Computed values

Compound  Case  Method  Remark  Lowest segregation energy, referenced to a substitutional site in bulk W (negative values favour segregation) [eV]
bcc W symmetric tilt Σ9 (221)/[11̄0] GB with Cl solute  one solute atom per 0.90 nm²  DFT-r2SCAN  this method missed its lab check  -3.49